First-principles data

gas-phase protolytic ligand exchange between GaF3 and (CH3)2NNH2 forming Ga(CH3N(CH3)NH)F2 and HF by r²SCAN-D4//ωB97X-D3(BJ) -> reaction enthalpy at 298 K 29.1 kJ/mol
activated complex through which Mo(CH2CHCH2)4 and AlH3 exchange ligands in the gas phase to form MoH(CH2CHCH2)3 and AlH2(CH2CHCH2), step 1 of 2 along the singlet reaction coordinate by ωB97X-D3(BJ) -> Mo-C distance (bond that the reaction breaks) 2.34 Å, Mo-C Mayer bond order (bond that the reaction breaks) 1.14, Al-H distance (bond that the reaction breaks) 1.60 Å, Al-H Mayer bond order (bond that the reaction breaks) 0.88, Mo-H distance (bond that the reaction forms) 3.98 Å, Mo-H Mayer bond order (bond that the reaction forms) 0.00
indium gallium zinc oxide, O primary knock-on atom (PKA), layered, Ga/Zn-ordered structure, axes b < a < c, bonded to 3 In and 1 Zn, 182-atom cell at 0 K, kicked along [-0.74 1 -0.52], 51° from pointing at a bonded neighbour, on a line that passes 0.7 Å from the Ga atom 3.8 Å ahead, one trajectory after a recoil of 17.2 eV by r²SCAN molecular dynamics (remark: may be off, as a trajectory didn't conserve energy well) -> kinetic energy of the struck atom (at 312.18 fs) 0.09 eV, kinetic energy of the struck atom (at 469.68 fs) 0.07 eV
rutile titania (P4_2/mnm, #136), Pt-for-Ti substitution, charge -1, spin 1/2, about D2h symmetry, nucleus: Ti with 6 O at 1.88 to 1.99 Å, 3.58 Å from the atom with the most spin, mean of 4 alike by r²SCAN on HSE06 geometries (remark: hardly checked against measurements for such a metal; the orbital term is left out, and may be large; in a test radical the isotropic part was over 25% off the all-electron value) -> axial ⁴⁷Ti hyperfine coupling b (A∥ = a + 2b) 1.64 MHz
platinum (Fm-3m, #225), stretched along [100], otherwise unconstrained by PBEsol (remark: sensitive to the electronic smearing) -> true tensile stress (at 1% tensile strain) 1.53 GPa, true tensile stress (at 2.5% tensile strain) 3.95 GPa, true tensile stress (at 5% tensile strain) 8.09 GPa
theta-aluminium oxide (C2/m, #12), La in an interstitial position, at the global minimum of its migration energy profile by r2SCAN (remark: a rival form or path lies close; not checked against measurements) -> relaxation volume (charge +3, Fermi level at the valence band top) 26.6 Å³, relaxation volume (charge +3, Fermi level at the conduction band bottom) 48.2 Å³
short-circuited MIM structure (insulator: wurtzite AlN(0001), electrodes: WSi2(110)), 8 cation planes thick, tetragonal WSi2 strained to fit the film, abrupt single-domain model, polarized from bottom to top, with one N moved from the film's outermost layer into the electrode at the top interface, one per 75 Å², neutral cell, planes counted from the interface that the polarization points away from by r²SCAN+rVV10 (remark: not checked against measurements; an electrode reconstructed) -> defect-induced band shift relative to the Fermi level in cation plane 7 -0.09 eV, defect-induced band shift relative to the Fermi level in cation plane 8 -0.20 eV
clean (111) surface of germanium in its 2×2 adatom reconstruction, reaction P(SiH3)3(g) → P(SiH3)2* + SiH3* (dissociative adsorption; P(SiH3)2 goes to the Ge adatom and SiH3 to the Ge rest atom) at an adatom and the nearest rest atom (bare Ge and bare Ge), 1.66 nm² simulation cell by rev-vdW-DF2//r²SCAN+rVV10 (remark: r2SCAN+rVV10 missed its lab check on barriers) -> activation barrier (from the adsorbed state) 0.32 eV, transition-state energy (relative to the separated reactants) -0.26 eV, reverse barrier 0.94 eV, overall barrier (largest rise from any state to a later one) 0.32 eV
amorphous phase of In-Ga-Zn-O with 1:2:1 cation stoichiometry, O atom (bonded to 4 In; 2.85 Å from the defect) at an O vacancy holding one H (charge -1; as H on metal; the missing O was bonded to 2 In, 1 Ga and 1 Zn; nearest metals Zn at 1.9 Å, In at 2.3 Å, In at 2.3 Å, Ga at 2.5 Å and In at 3.4 Å) by LAK on r²SCAN geometries (remark: such values missed their lab check; a learned potential made the glass; it may ionize in a larger cell; metals trap two of the electrons, and in HSE06 such forms are almost never as stable as charge +1) -> quadrupole coupling C_Q of ¹⁷O -1.34 MHz
aluminium nitride, Ga-for-Al substitution neighboring a Li-for-Al substitution, charge 0, spin 1, about Cs symmetry, nucleus: Al with 4 N at 1.87 to 1.91 Å, 4.62 Å from the atom with the most spin, mean of 2 alike by DD-PBE0 on HSE06 geometries -> quadrupole coupling eQVzz/h of ²⁷Al 5.17 MHz, net spin on the atom (in its Voronoi cell) -0.003 electrons
aqueous GeH2(OH)-SeGeH3 + H3PO4 reaction (Ge–Se cleavage, GeSe cluster model), extra explicit H2O: 3, etchant: 1 mol/L, pathway: direct, no adduct by ωB97M-V/SMD//B3LYP-D4 (remark: this method missed its lab check; rough, as its top isn't a saddle) -> Gibbs energy barrier at 25 °C (largest rise from the reactants or any minimum reached first) 81.3 kJ/mol, log10 of the Eyring rate per bond in s⁻¹ (25 °C, 1 mol/L of etchant) -1.4, log10 of the second-order Eyring rate constant per bond in L mol⁻¹ s⁻¹ (25 °C, dilute limit) -1.4
layered hexagonal polymorph of Al0.67Sc0.33N (kept unbuckled) containing 2.08% silicon in its cation sublattice and 2.08% carbon in its anion sublattice, fully relaxed, single Al31Sc16SiCN47 SQS by r2SCAN (remark: not checked against measurements) -> energy relative to the wurtzite phase 101.4 meV per formula unit
argutite (germanium oxide), Y-for-Ge substitution, charge 0, spin 1/2, about Cs symmetry, nucleus: O with 2 Ge at 1.93 to 1.96 Å and 1 Y at 2.30 Å, with the most spin by DD-PBE0 on HSE06 geometries -> isotropic ¹⁷O hyperfine coupling a -51.0 MHz, axial ¹⁷O hyperfine coupling b (A∥ = a + 2b) -121 MHz, quadrupole coupling eQVzz/h of ¹⁷O -12.0 MHz, net spin on the atom (in its Voronoi cell) 0.792 electrons
amorphous In-Ga oxide (In:Ga = 1:2), O atom (bonded to 2 In and 2 Ga at 1.85 to 2.46 Å), defect-free, quenched sample 7 by LAK on r²SCAN geometries (remark: such values missed their lab check; a learned potential made the glass) -> quadrupole coupling C_Q of ¹⁷O -3.14 MHz
gas-phase ion-pair formation e⁻ + AsMe2(OSiMe3) → AsMe(OSiMe3)⁺ + CH3⁻ + e⁻ by r²SCAN-D4//ωB97X-D3(BJ) (remark: not checked against measurements) -> thermochemical threshold energy at 0 K 9.76 eV
bare Ir(111), C atom (bonded to 2 H, N and C; C-N 1.46 Å, C-C 1.52 Å) of intact adsorbed Zr(NEtMe)4, coverage 0.63 per nm² by r²SCAN ΔSCF on r²SCAN+rVV10 geometries (remark: not checked against measurements) -> core-level C 1s binding-energy shift (relative to C bonded to 2 H, N and C in gaseous Zr(NEtMe)4, after adding the adsorbate-free surface's work function) -0.50 eV, initial-state part of the C 1s shift (relative to C bonded to 2 H, N and C in gaseous Zr(NEtMe)4, after adding the adsorbate-free surface's work function) 1.43 eV, final-state (screening) part of the C 1s shift (relative to C bonded to 2 H, N and C in gaseous Zr(NEtMe)4, after adding the adsorbate-free surface's work function) -1.93 eV